First-principles data

compound; space group; case; functional; result
Al₂InAsSb₂; P3m1; -; BEEF-vdW; average volume per atom 30.3 Å³ per atom
Co₂Pd₃Mg; P3̄m1; -; PET-OMat-S (machine-learned potential); average volume per atom 14.2 Å³ per atom
BeGeSb₂; I4̄2d; -; DFT (PBEsol); "Hill shear modulus 36.69 GPa; Hill-averaged Young's modulus 90.85 GPa; elastic tensor component C11 93.44 GPa; elastic tensor component C12 41.08 GPa; elastic tensor component C13 39.13 GPa; elastic tensor component C33 94.31 GPa"
cesium hexachloroantimonate (CsSbCl₆); R3̄; +2.4% (0001) biaxial strain, out-of-plane dimension fixed; RS-DDH; calculated E_g^dir 4.956 eV
AlIn₂NAs₂; P3m1; keeping the In₂AlNSb₂ lattice; HSE06 hybrid DFT; N(E) within ~0.2 eV of E_F 0.086 states/eV per atom
Be₃Mg₂S₄Se; Imm2; -; DFT (PBEsol); average volume per atom 17.8 Å³ per atom
Cs₂H₂FCl₃; Fmm2; -; r2SCAN meta-GGA; longest Cs bond length in the first coordination shell 3.543 Å
GaInCuAuTe₃Se; P1; -; HSE06 hybrid DFT; conduction-band effective mass 0.07 mₑ